ordered Zr0.25Hf0.75C [Pmmm] was studied in OFR2, where its mean atomic volume equals 12.5 A^3/atom. Within r2SCAN meta-GGA, BiYLi2Te4 [P2/m] is found to have a mean atomic volume of 29.5 A^3/atom. ordered Cd0.5Hg0.5S [P3m1] (+1.2% (0001) biaxial strain) was studied in Stillinger-Weber (force field), where its mean atomic volume equals 25.4 A^3/atom. Bi3Mg4Sr2Sb [Amm2] was studied in PBEsol+D3(BJ), where its mean atomic volume equals 28.2 A^3/atom. Within MACE-MPA-0 (machine-learned potential), Cu2Ni3Ba [P6/mmm] is found to have a mean atomic volume of 16.0 A^3/atom. ordered SnSe0.25Te0.75 [R-3m] was studied in DFT (PBEsol), where its mean atomic volume equals 29.8 A^3/atom. Within DFT (PBEsol), ordered LiCd0.5Zn0.5As [R3m] is found to have a mean atomic volume of 18.6 A^3/atom. Within SevenNet-l3i5 (machine-learned potential), BiTa5 [Cmmm] (remark: doubtful: it relaxed to a cell whose proportions differ from the given one's by over 8%) is found to have a mean atomic volume of 19.2 A^3/atom.